First-principles data

According to rVV10, Hf₂S₆Sn in P3̄1m, no. 162 has a Hill shear modulus of 20.57 GPa, an aggregate Young's modulus Y (VRH) of 52.00 GPa, a C11 of 117.9 GPa, a C12 of 33.24 GPa and a C13 of 12.16 GPa.

According to optB88-vdW, a (010)-oriented HKO surface in P2₁/c, no. 14 (5.9-Å-thick slab) has a theoretical minimum vertical band gap of 3.378 eV.

According to r2SCAN, HfRuTi in Cmcm, no. 63 has an average distance between Ti and its 14 nearest neighbours of 2.999 angstrom.

At the PBEsol level, the (010) surface of La3Au2Si4 in C2/m (4.2 Å film) shows a specific surface energy of 1.31 J m⁻².

According to DD-r2SCANH, a neutral Br vacancy (VBr) in Br₆Cs₂MnSr in P3̄m1, no. 164 (cell size N_atoms = 30) has a theoretical largest E_g near the Fermi energy of 4.594 eV, a net μ_spin per cell of 16 μ_B and a highest spin magnetic moment among all atomic sites of 4.757 μ_B.

According to r2SCAN+rVV10, AuCa₈Pd₅Zn₂ in Fmm2, no. 42 has a theoretical band-gap energy of 0.00 eV.

At the HSE06 level, a neutral Ga self-interstitial (Gaᵢ) in As₃GaIn₅Sb₃ in Cm, no. 8 (cell size N_atoms = 36) shows a theoretical energy separation between the highest filled and lowest empty states of 0.000 eV.

At the r2SCAN level, a (001)-oriented Ba₄PPt surface in C2/c, no. 15 (9.5-Å-thick slab) shows a specific surface energy of 0.30 J m⁻².

At the MACE-MPA-0 (machine-learned potential) level, Y4CuZn2Ga in R-3m shows a volume per atom of 22.5 Å^3/atom.

According to BEEF-vdW, a neutral Rh self-interstitial (Rhᵢ) in As₃Ca₂Rh₄Ti in P4̄m2, no. 115 (30-atom host supercell, chemical potentials taken from the elemental phases) (remark: doubtful: it includes the strain energy of another functional's geometry) has a ΔE_f of 1.63 eV.

According to r2SCAN+rVV10, neutral antisite Co on the Sn sublattice (CoSn) in Al₃CoSn₂Zr₃ in P31m, no. 157 (27-atom host supercell, chemical potentials taken from the elemental phases) has a ΔE_f of 0.46 eV.

According to PET-OMAD-S (machine-learned potential), AsBaCaCdP in Cmc2₁, no. 36 (remark: without LO-TO splitting) has a highest optical phonon frequency at Γ of 259 1/cm.

According to r2SCAN, MgHg3STe3 in Cm has a unit cell dimension a of 7.782 angstrom, a b lattice parameter of 4.502 angstrom, a c-axis length of 14.96 angstrom, a density of 6.697 g/cc, a mean nearest-neighbour distance of 2.730 angstrom and an average distance between S and its 4 nearest neighbours of 2.629 angstrom.

At the HISS level, the (001) surface of Au6CuIn2 in P42/mnm (4.0 Å film) (remark: doubtful) shows an electronic density of states near the Fermi level (within about 0.2 eV) of 0.388 states/eV per atom.

According to PET-MAD-S 1.6 (machine-learned potential), a neutral Li interstitial in Fr2GeAs2 in C2/c (30-atom cell, from the pure elements) has a ΔE_f of 0.08 eV.

According to r2SCAN, neutral antisite Ti on the In sublattice (TiIn) in C₂InMgTi₄ in P6̄m2, no. 187 (32-atom host supercell, chemical potentials taken from the elemental phases) has a ΔE_f of 1.16 eV.

According to HISS, a neutral Ga vacancy (VGa) (12-fold site) in Ga₅ScZn in P4/mmm, no. 123 (cell size N_atoms = 28) has an electronic density of states near the Fermi level (within about 0.4 eV) of 0.279 states/eV per atom.

According to v2-sregTM, a (112̄0)-oriented cesium tribromide surface in R3̄m, no. 166 (16.0-Å-thick slab) has a VBM depth below vacuum of 6.39 eV.

According to WC, a neutral W vacancy (VW) (site 1 of 2) in Mo₃W₄ in C2/m, no. 12 (cell size N_atoms = 28) has an electronic density of states near the Fermi level (within about 0.4 eV) of 0.585 states/eV per atom.

According to EAM (force field), the (11-20) surface of Ni2Cu4Al in R3m (5.1 Å film) has a specific surface energy of 1.67 J m⁻².

At the HISS level, a (110)-oriented inverse Heusler CoFe₂Si surface in F4̄3m, no. 216 (7.8-Å-thick slab) (remark: doubtful: it includes the strain energy of another functional's geometry) shows a specific surface energy of 1.08 J m⁻².

At the HSE06 level, substitutional Sb on the Sn site (SbSn) in Pt₇Sn in Fm3̄m, no. 225 (substituted fraction x = 1/4) shows an electronic density of states near the Fermi level (within about 0.4 eV) of 0.741 states/eV per atom.

According to HISS+SOC, a (112̄0)-oriented platinum monoboride surface in P3̄m1, no. 164 (9.2-Å-thick slab) has a theoretical band-gap energy of 0.00 eV.

At the optB88-vdW level, substitutional Sn on the As site (SnAs) (site 2 of 2) in As₅Ga₆P in P31m, no. 157 (substituted fraction x = 1/15) (remark: doubtful: it includes the strain energy of another functional's geometry) shows a substitution energy of 1.41 eV.